{"compound": "α-cristobalite SiO2(101) with 4.9 single silanols per nm²", "system": "reaction B-O-H* + TiCl4 → B-O-TiCl3* + HCl (next cycle's ligand exchange; following O-H* + BCl3 → O-BCl2* + HCl and then O-BCl2* + H2O → O-BCl(OH)* + HCl and then O-BCl(OH)* + H2O → O-B(OH)2* + HCl; the grafted B is bonded to one O of the surface), 1.63 nm² cell", "method": "RPBE//r²SCAN+rVV10", "remark": "not checked against measurements", "reactant adsorption energy (negative if bound) [eV]": 0.52, "energy of the separated products relative to the separated reactants [eV]": 0.69, "E(separated products) − E(separated reactants) at the best site found [eV]": 0.60, "energy change on going from infinitely separated reactants to surface-bound products, before any desorb [eV]": 0.98, "energy cost of releasing the product molecule from the surface into the gas phase [eV]": -0.29}